First-principles data

Q: What does r²SCAN give for Co1 Ni1 Zn2 in No. 123?
A: The atomic volume is 11.9 Å3/atom.

Q: What does r²SCAN give for K1 O3 Rb1 Te1 in No. 147?
A: The V_zz(Rb) is 0.99 ×10²¹ V/m², the EFG asymmetry parameter η at the Rb site is 0.00, the Rb quadrupolar coupling magnitude is 3.18 MHz, the highest nuclear quadrupole resonance frequency of rubidium is 1.59 MHz, the V_zz(Te) is -38.7 ×10²¹ V/m² and the EFG asymmetry parameter η at the Te site is 0.00.

Task: estimate the r²SCAN result for Fe1 Ir4 Rh3 in No. 12.
Answer: ω_p 5.04 eV, Fermi velocity v_F (rms) 3.73 ×10⁵ m/s, product of electrical resistivity ρ and carrier mean free path λ 8.25 ×10⁻¹⁶ Ω m², minimum plasma frequency 3.40 eV, ω_p,max 6.64 eV and ρ × λ (best axis) 5.34 ×10⁻¹⁶ Ω m²

Q: What does r2SCAN shifted to the HSE06 gap give for Ruddlesden-Popper SrGd2Al2O7?
A: The photon energy hν at the 1 per micron onset of direct absorption is 5.74 eV, the theoretical absorption onset energy minus bandgap is 0.50 eV, the photon energy hν at the 10 per micron onset of direct absorption is 6.05 eV, the optical absorption coefficient for vertical transitions at a wavelength of 589 nm is 0.00 per μm and the ideal solar cell efficiency for a 0.5 μm thick absorber with direct absorption only is 0.0 %.

Q: What does r2SCAN+rVV10 give for La7BiSb2N2 in I4/mmm?
A: The interband imaginary permittivity ε″ at 3 eV is 11 and the interband imaginary permittivity ε″ at 5 eV is 9.0.

Q: What does r2SCAN+rVV10 give for Mn1 Te2 Y6 in No. 189?
A: The shear modulus is 34.0 GPa, the elastic modulus is 85.2 GPa, the Poisson ratio is 0.25, the calculated density is 5.66 g/cc, the B is 56.6 GPa and the elastic anisotropy index Aᵁ is 0.38.

Task: estimate the r2SCAN+rVV10 result for β-AgI in P63mc.
Answer: occupation n_4d per Ag atom 9.9, Ag 4d-band center vs. VBM (occupied states) -3.12 eV, occupation n_5p per I atom 5.5 and I 5p-band center vs. VBM (occupied states) -2.68 eV

Task: estimate the HSE result for Pt4GeSi3 in Pm.
Answer: theoretical E_gap 0.00 eV